ordered NaAgSe0.5Te0.5 [P4mm] | LDA | density: 5.898 g/cm3 | average distance from each atom to its closest neighbor: 2.841 Å | lattice parameter along the a axis: 4.281 Å | c lattice constant: 7.192 Å | average of the 12 shortest interatomic distances from the Ag site: 3.013 Å